melilite-type Ba$_2$CdGe$_2$O$_7$ / r2SCAN / energy separation ΔE to the next valence band: 0.00 eV
C19H11NO2 (Pc) / r2SCAN+rVV10 / energy separation ΔE to the next valence band: 0.00 eV
C$_{10}$H$_7$Cl$_2$NO (P$\bar{1}$, #2) / r2SCAN+rVV10 / energy separation ΔE to the next valence band: 0.43 eV
Rb3Bi2Cl9 (P321) / r2SCAN+rVV10 / energy separation ΔE to the next valence band: 0.94 eV
PbICl (Pnma) / r2SCAN+rVV10 / energy separation ΔE to the next valence band: 0.00 eV
LiInAl$_2$Cl$_8$ (P$\bar{3}$m1, #164) / r2SCAN+rVV10 / energy separation ΔE to the next valence band: 1.05 eV
CaBiO2Br (P21/m) / r2SCAN / energy separation ΔE to the next valence band: 0.30 eV
Tl4SnTe3 (I4/mcm) / r2SCAN+rVV10 / energy separation ΔE to the next valence band: 0.16 eV
PbS2 (I4/mcm) / r2SCAN / energy separation ΔE to the next valence band: 0.33 eV
Pr$_6$MoO$_{12}$ (R$\bar{3}$, #148) / r2SCAN / energy separation ΔE to the next valence band: 0.00 eV
Sn2Sb2Te5 (P-3m1) / r2SCAN+rVV10 / energy separation ΔE to the next valence band: 0.48 eV
Sr$_2$PaP$_3$ (C2/m, #12) / r2SCAN+rVV10 / energy separation ΔE to the next valence band: 0.00 eV
CsK$_2$Sr$_2$Cl$_7$ (C2/m, #12) / r2SCAN+rVV10 / energy separation ΔE to the next valence band: 0.05 eV
RbLaCdSe3 (Cmcm) / r2SCAN+rVV10 / energy separation ΔE to the next valence band: 0.00 eV
Lu$_2$SeS$_2$ (Immm, #71) / r2SCAN+rVV10 / energy separation ΔE to the next valence band: 0.05 eV
Sr6N3H2Cl (P-3m1) / r2SCAN / energy separation ΔE to the next valence band: 0.00 eV
AcK2RbF6 (C2/m) / r2SCAN / energy separation ΔE to the next valence band: 0.11 eV
AuSbSe$_2$ (R$\bar{3}$m, #166) / r2SCAN+rVV10 / energy separation ΔE to the next valence band: 1.19 eV
Mg3Sb2 (Ia-3) / r2SCAN+rVV10 / energy separation ΔE to the next valence band: 0.00 eV
Rb$_3$HTe (Pm$\bar{3}$m, #221) / r2SCAN+rVV10 / energy separation ΔE to the next valence band: 0.00 eV
Ca$_2$OsN$_4$ (P2$_1$, #4) / r2SCAN / energy separation ΔE to the next valence band: 0.00 eV
C$_{19}$H$_{24}$N$_4$O$_3$ (P1, #1) / r2SCAN+rVV10 / energy separation ΔE to the next valence band: 0.04 eV
CsPrMo$_2$O$_8$ (Pccm, #49) / r2SCAN / energy separation ΔE to the next valence band: 0.00 eV
spinel CdIn2Se4 (Fd-3m) / r2SCAN+rVV10 / energy separation ΔE to the next valence band: 0.00 eV
YCu$_3$Se$_3$ (R$\bar{3}$, #148) / r2SCAN / energy separation ΔE to the next valence band: 0.00 eV
C$_8$H$_8$Br$_2$O$_2$ (P2$_1$/c, #14) / r2SCAN+rVV10 / energy separation ΔE to the next valence band: 0.00 eV
ZnIr$_2$S$_4$ (Fd$\bar{3}$m, #227) / r2SCAN / energy separation ΔE to the next valence band: 0.00 eV
Y$_6$SeO$_{12}$ (R$\bar{3}$, #148) / r2SCAN / energy separation ΔE to the next valence band: 0.00 eV
Cs4OF2 (Pbam) / r2SCAN+rVV10 / energy separation ΔE to the next valence band: 0.00 eV
RbPmTe$_2$ (R$\bar{3}$m, #166) / r2SCAN+rVV10 / energy separation ΔE to the next valence band: 0.00 eV
zinc-blende ZnS / r2SCAN / energy separation ΔE to the next valence band: 0.00 eV
β-LiUO2(AsO4) (P-1) / r2SCAN / energy separation ΔE to the next valence band: 0.17 eV